| crystal | space group | method | result |
|---|---|---|---|
| MoP | P$\bar{6}$m2 | phonons alone in r2SCAN, at 300 K | r2SCAN electron mean free path at 300 K, including any spin-orbit correction 10.7 nm; electron-phonon resistivity ρ$_{e}$-ph at T = 300 K 11.12 micro-ohm cm |
| CaTaB$_{4}$ | P6/mmm | the Boltzmann equation for a metal (on r2SCAN's electron-phonon coupling, with PBEsol's spin-orbit correction) | r2SCAN electron mean free path at 300 K, including any spin-orbit correction 8.1 nm; electron-phonon resistivity ρ$_{e}$-ph at T = 300 K 18.91 micro-ohm cm; 300 K resistivity of 8-nm-wide square nanowires from r2SCAN, corrected for spin-orbit interaction where applicable 27.4 micro-ohm cm; electron transport relaxation time τ$_{tr}$ at 300 K (Drude model, r2SCAN, incl. any SOC correction) 12.6 fs; resistivity along the most resistive direction divided by that along the least resistive (r²SCAN, any spin-orbit correction included) 2.22; ρ$_{ph}$(300 K) along the best-conducting direction (r2SCAN, SOC-corrected where applicable) 15.45 micro-ohm cm |
| Pd$_{3}$S$_{8}$ | R$\bar{3}$ | phonons alone in r2SCAN, at 300 K | r2SCAN electron mean free path at 300 K, including any spin-orbit correction 4.9 nm; electron-phonon resistivity ρ$_{e}$-ph at T = 300 K 42.71 micro-ohm cm |
| CaHf$_{3}$B$_{8}$ | P6/mmm | the Boltzmann equation for a metal (on r2SCAN's electron-phonon coupling, with PBEsol's spin-orbit correction) | r2SCAN electron mean free path at 300 K, including any spin-orbit correction 15.7 nm; electron-phonon resistivity ρ$_{e}$-ph at T = 300 K 18.11 micro-ohm cm; 300 K resistivity of 8-nm-wide square nanowires from r2SCAN, corrected for spin-orbit interaction where applicable 37.1 micro-ohm cm; electron transport relaxation time τ$_{tr}$ at 300 K (Drude model, r2SCAN, incl. any SOC correction) 24.7 fs; resistivity along the most resistive direction divided by that along the least resistive (r²SCAN, any spin-orbit correction included) 1.19; ρ$_{ph}$(300 K) along the best-conducting direction (r2SCAN, SOC-corrected where applicable) 16.22 micro-ohm cm |
| Mg$_{2}$AlB$_{4}$O | R$\bar{3}$m | phonons alone in r2SCAN, at 300 K | r2SCAN electron mean free path at 300 K, including any spin-orbit correction 66.6 nm; resistivity due to phonon scattering at 300 K, calculated with the r2SCAN functional and any correction for spin-orbit interaction 6.05 micro-ohm cm |
| NbW$_{7}$ | P4/mmm | the Boltzmann equation for a metal (on r2SCAN's electron-phonon coupling, with PBEsol's spin-orbit correction) | r2SCAN electron mean free path at 300 K, including any spin-orbit correction 24.3 nm; resistivity due to phonon scattering at 300 K, calculated with the r2SCAN functional and any correction for spin-orbit interaction 6.44 micro-ohm cm; 300 K resistivity of 8-nm-wide square nanowires from r2SCAN, corrected for spin-orbit interaction where applicable 24.0 micro-ohm cm; electron transport relaxation time τ$_{tr}$ at 300 K (Drude model, r2SCAN, incl. any SOC correction) 22.8 fs; resistivity along the most resistive direction divided by that along the least resistive (r²SCAN, any spin-orbit correction included) 1.00; ρ$_{ph}$(300 K) along the best-conducting direction (r2SCAN, SOC-corrected where applicable) 6.44 micro-ohm cm |
| ordered ScGa$_{0.5}$Al$_{2.5}$ | Pmmm | phonons alone in r2SCAN, at 300 K | r2SCAN electron mean free path at 300 K, including any spin-orbit correction 19.1 nm; resistivity due to phonon scattering at 300 K, calculated with the r2SCAN functional and any correction for spin-orbit interaction 7.53 micro-ohm cm |
| YSc$_{2}$Al$_{9}$ | P$\bar{3}$m1 | phonons alone in r2SCAN, at 300 K | r2SCAN electron mean free path at 300 K, including any spin-orbit correction 20.4 nm; electron-phonon resistivity ρ$_{e}$-ph at T = 300 K 7.40 micro-ohm cm |